First-principles data

1. saddle point for Cl migration into the Co/Si-terminated (110) surface of CoSi2, Cl coverage 1.2 atoms/nm², between the most stable surface site and the most stable subsurface site up to 2.15 Å deep: rev-vdW-DF2 (remark: the saddle leads to a state with a displaced host atom) vibrational frequency of Cl in the fixed host (lower of two modes across the path) 231 cm⁻¹, vibrational frequency of Cl in the fixed host (higher of two modes across the path) 327 cm⁻¹